{"formula": "rhombohedral HgAc4CuGe2", "sg": "R-3m, #166", "xc": "r2SCAN", "density of states N(E) averaged over approximately EF ± 0.2 eV [states/eV per atom]": 0.876}